Calculated properties

DFT-r2SCAN gives Nb$_4$B$_3$C$_2$ (Cmcm) an orbital-resolved DOS at E$_F$ for Nb 4d (eV⁻¹ per Nb atom) of 0.33, an orbital-resolved DOS at E$_F$ for B 2p (eV⁻¹ per B atom) of 0.042 and an orbital-resolved DOS at E$_F$ for C 2p (eV⁻¹ per C atom) of 0.065.